Simulation summary

| formula | space group | functional | Debye temperature from elastic wave velocities [K] |
|---|---|---|---|
| monoclinic BiLaO2Se | P21/m, monoclinic | PBEsol | 200.6 |
| rhombohedral ZrScP2 | R-3m, rhombohedral | PBEsol | 513.5 |
| orthorhombic CoTa2Si2 | Immm, orthorhombic | HSE06 | 499.6 |
| orthorhombic Sc3As2Se | Immm, orthorhombic | PBEsol | 421.2 |